Calculated properties

formula	case	theory	remark	result
HNMe2 adsorbed on chlorinated monoclinic HfO2(-111), with 2.3 terminal Cl and 6.9 bridging Cl per nm²	molecular adsorbate, areal density 0.76 nm⁻²	r2SCAN+rVV10	-	net Bader charge on the adsorbate 0.05 e; vacuum level shift on adsorption -0.41 eV
parallel bilayer of WSi2N4 on MoSi2N4 midway between AbBcBbA BcCaCcB and AbBcBbA CaAbAaC stacking	stacking listed bottom to top, anions in uppercase, layers strained to a common in-plane lattice constant	rev-vdW-DF2	not checked against measurements; sensitive to the choice of valence shells	energy relative to AbBcBbA BcCaCcB stacking 11.45 meV per unit cell; interlayer spacing between the facing atomic planes 3.079 Å